[ωB97M-V//ωB97X-D3(BJ)] bond cleavage in gaseous MoHF₂⁻ yielding MoHF⁻ and a neutral F atom (remark: not checked against measurements): dissociation energy at 0 K = 5.48 eV
[r2SCAN-D4//ωB97X-D3(BJ)] electron-impact cracking of SiHFCl gas to SiHCl⁺ + F + 2e⁻ (remark: not checked against measurements): thermochemical threshold energy at 0 K = 14.28 eV
[HSE06 on r2SCAN geometries] amorphous InGaZnO4, In atom (with a share of the trapped electrons; neighbours O at 2.15, 2.16, 2.27 and 2.43 Å; nearest metal Zn at 2.94 Å; 1.88 Å from the defect) at an O vacancy (charge 0; the missing O was bonded to 1 In and 2 Zn; nearest metals Zn at 1.9 Å, In at 1.9 Å, Zn at 2.3 Å, Ga at 2.8 Å and Ga at 3.0 Å) (remark: such values missed their lab check, which had only other elements; a learned potential made the glass): quadrupole coupling C_Q of ¹¹⁵In = 192 MHz, field-gradient asymmetry η = 0.70
[rev-vdW-DF2] surface reaction CH₃N(a) → CH₃(a) + N(a) on the Si termination of TiSi(210) (unit cell axes b < c < a) (remark: not checked against measurements): reaction energy (each species adsorbed separately) = 0.15 eV